Calculated properties

CsRbBr5Cl (space group Pmn21), no spin by r2SCAN+rVV10 => formation energy -1.1 eV/atom
Ba5H2O2I4 (space group Ama2, orthorhombic) by r2SCAN+rVV10 => formation energy -2.1 eV/atom
Na3PO2S2 (sodium dithiophosphate) (space group Pca21, orthorhombic) by r2SCAN+rVV10 => formation energy -1.7 eV/atom
Ta2Be2Si (space group Cmcm) by r2SCAN+rVV10 => formation energy -0.4 eV/atom